First-principles data

| Formula | Space group | System | Method | Substitutional energy [eV] |
|---|---|---|---|---|
| tetragonal ScTiAl6 | P4/mmm | Si replacing Al (SiAl) (next to 8 Al, 2 Sc and 2 Ti), 1/24 substitution | PBEsol | 0.2 |